Calculated properties

Formula, Space group, System, Functional, Remark, Result
MnSn₂, "Fddd, orthorhombic", -, r2SCAN, -, 3d-projected local density of states at the Fermi level per eV per manganese atom 0.68; 5s-projected local density of states at the Fermi level per eV per tin atom 0.039; 5p-projected local density of states at the Fermi level per eV per tin atom 0.29
In₃NpBr₆, "P2₁/c, monoclinic", 237Np Mössbauer spectroscopy, r2SCAN, -, isomer shift (IS) at the Np site relative to NpAl₂ 29 mm/s
Cs7Fe4Te8, Cc, -, r2SCAN+rVV10, -, Bader partial charge averaged over Cs sites 0.76 e; Bader partial charge averaged over Fe sites 0.60 e; Bader partial charge averaged over Te sites -0.97 e
Ta₈W₂Ru, "C2/m, monoclinic", -, r2SCAN, -, shear modulus of elasticity 78.0 GPa; Young's modulus E 210 GPa; lateral contraction ratio ν 0.35; ρ 16.9 g/cm^3; bulk modulus −V(∂P/∂V) 233 GPa; universal elastic anisotropy (AU) 0.31
YTi₂Ga₂, "I4/mmm, tetragonal", -, r2SCAN, "metallic, and in good metals electrons carry most of the heat", K/G 2.06; vl 5.27 km s⁻¹; transverse sound velocity 2.86 km s⁻¹; mean acoustic wave velocity 3.19 km s⁻¹; Debye temperature TD 352 K; lower limit of lattice thermal conductivity 0.84 W/mK
C₂H₃N, "Cmc2₁, orthorhombic", -, r2SCAN+rVV10 shifted to the HSE06 gap, -, n∞ 1.60; high-frequency dielectric constant ε∞ 2.56; index of refraction n for 589 nm light 1.62; static electronic birefringence 0.194; birefringence (λ = 589 nm) 0.205; Abbe number Vd 55
Mn₂ZrSnO₆, "R3, rhombohedral", -, r2SCAN+U, -, V/N 12.0 Å^3/atom
MnIn₅, "I4/mcm, tetragonal", -, r2SCAN, "metallic, and in good metals electrons carry most of the heat", K/G 2.93; vl 3.06 km s⁻¹; transverse sound velocity 1.48 km s⁻¹; mean acoustic wave velocity 1.67 km s⁻¹; Debye temperature TD 172 K; lower limit of lattice thermal conductivity 0.40 W/mK
Sc₄CuGa₃, "Pmm2, orthorhombic", -, r2SCAN, -, copper electric field gradient (Vzz) 4.45 ×10²¹ V/m²; (Vxx − Vyy)/Vzz at the Cu site 0.19; magnitude of the Cu quadrupole coupling constant 23.6 MHz; highest nuclear quadrupole resonance frequency of copper 11.9 MHz
Cs2MoIO4F5, Cmc21, -, r2SCAN, -, Mo–O nearest-neighbor distance 1.71 Å; I–O nearest-neighbor distance 1.77 Å; Mo–F nearest-neighbor distance 1.90 Å; I–F nearest-neighbor distance 1.99 Å; Cs–F nearest-neighbor distance 3.00 Å
Ca₂Ru₂Rh₃B₄, "Fmmm, orthorhombic", -, r2SCAN, -, average QTAIM atomic volume of Ca 12.9 Å3; average QTAIM atomic volume of Ru 17.6 Å3; average QTAIM atomic volume of Rh 17.7 Å3; average QTAIM atomic volume of B 9.3 Å3
Rh₇In₃, "C2/m, monoclinic", -, r2SCAN, -, unscreened Drude plasma energy 3.34 eV; lowest unscreened intraband plasma energy over electric-field directions 2.71 eV; plasmonic quality factor −ε1/ε2 at 633 nm 0.50; total solar absorptance of an opaque surface 31 %; VLT (10 nm film) 19 %; width of the photon-energy range with hyperbolic dispersion 0.00 eV
ScCo₃C, "Pm-3m, cubic", -, r2SCAN, -, Bader partial charge averaged over Sc sites 1.56 e; Bader partial charge averaged over Co sites -0.08 e; Bader partial charge averaged over C sites -1.33 e
CaY₅Mg₆, "Immm, orthorhombic", -, r2SCAN, "metallic, and in good metals electrons carry most of the heat", K/G 1.64; vl 4.91 km s⁻¹; transverse sound velocity 2.85 km s⁻¹; mean acoustic wave velocity 3.16 km s⁻¹; Debye temperature TD 309 K; lower limit of lattice thermal conductivity 0.64 W/mK
InAtBr₂, "C2/m, monoclinic", -, r2SCAN+rVV10 shifted to the HSE06 gap, -, n∞ 2.21; high-frequency dielectric constant ε∞ 4.87; index of refraction n for 589 nm light 2.36; static electronic birefringence 0.175; birefringence (λ = 589 nm) 0.263; threshold energy for direct absorption of 1 per micrometer 2.71 eV
ordered Sr₃.₅Ca₀.₅RhO₆, "R32, rhombohedral", -, r2SCAN, -, C11 171 GPa; C12 74.5 GPa; C13 65.4 GPa; C33 230 GPa; C44 64.0 GPa; C14 4.4 GPa